Compound, Symmetry, Case, Theory, Result
nickel cobalt germanide NiCo5Ge3, "P63/mcm, hexagonal", external pressure of 6 GPa, PBEsol+SOC, magnetization M 0.17 μB per atom
HgZnSSe, "P2/m, monoclinic", keeping the CdZnSSe lattice, r²SCAN, ⟨dNN⟩ 2.685 Å; mean Hg-site bond distance (CN = 6) 2.703 Å
strontium niobium nitride Sr3NbN3, "Cmcm, orthorhombic", keeping the Ca3NbN3 lattice, PET-OMat-S (machine-learned potential), G_VRH 50.26 GPa; aggregate Young's modulus Y (VRH) 132.7 GPa; Poisson's ratio (Hill) 0.320; longitudinal wave speed cL in a polycrystal 5.899 km s⁻¹; vt (polycrystal) 3.037 km s⁻¹; θD from elastic constants 391.3 K
SiSn, "Pnnm, orthorhombic", -, WC, calculated band gap Eg 0.33 eV